Calculated properties

With r2SCAN+rVV10, we obtain for the reaction Ru(tmm)(CO)3 → Ru(tmm)(CO)2* + CO* (Ru(tmm)(CO)3 = tricarbonyl(trimethylenemethane)ruthenium) at a full inhibitor layer of butyl(dimethylamino)dimethylsilane (bound by SiMe2(nBu)(NMe2) → SiC8H20N* + ½ H2; 1.3 per nm²) on bare Cu(111) (1.48 nm² cell) (remark: the inhibitors move aside, over an unknown barrier) a TS bond length of the reacting Ru–C pair of 2.68 Å and a TS bond length of the reacting C–Cu pair of 1.84 Å.

With r2SCAN+rVV10, we obtain for the reaction Ru(tmm)(CO)3 → Ru(tmm)(CO)2* + CO* (Ru(tmm)(CO)3 = tricarbonyl(trimethylenemethane)ruthenium) at a full inhibitor layer of 3-hexyne (bound by hexyne → C6H9* + ½ H2; 3.0 per nm²), less one molecule per cell, on clean (111) facet of Pt (1.67 nm² of surface per supercell) a TS bond length of the reacting Ru–C pair of 2.79 Å, a TS bond length of the reacting Ru–Pt pair of 2.90 Å and a TS bond length of the reacting C–Pt pair of 1.85 Å.

With r2SCAN+rVV10, we obtain for the reaction RuCpEt(CO)2 → Ru(C5H5)(CO)2* + Et* (RuCpEt(CO)2 = dicarbonyl(cyclopentadienyl)(ethyl)ruthenium) at a full inhibitor layer of acetic acid (bound by AcOH → C2H3O2* + ½ H2; 5.6 per nm²) on clean TiN (100) facet (1.78 nm² of surface per supercell) (remark: an unconfirmed saddle) a TS bond length of the reacting Ru–C pair of 3.27 Å and a TS bond length of the reacting C–Ti pair of 3.91 Å.

With r2SCAN+rVV10, we obtain for the reaction Ru(tmm)(CO)3 → Ru(tmm)(CO)2* + CO* (Ru(tmm)(CO)3 = tricarbonyl(trimethylenemethane)ruthenium) at a full inhibitor layer of (tert-butyl)(dimethylamino)dimethylsilane (bound by SiMe2(tBu)(NMe2) → SiC8H20N* + ½ H2; 1.9 per nm²) on clean (0001) facet of Ru (1.57 nm² of surface per supercell) (remark: the inhibitors move aside, over an unknown barrier) a reacting Ru-C distance at the transition state (shorter of two) of 1.86 Å, a longer reacting Ru-C distance at the transition state of 2.52 Å and a distance between the two reacting ruthenium atoms at the transition state of 2.79 Å.